DFT results

zinc-blende GaSb in F-43m, #216 by RPA@r²SCAN → formation energy per atom -0.23 eV/atom [expt.: formation enthalpy = -44 kJ/mol (zincblende, 298 K)]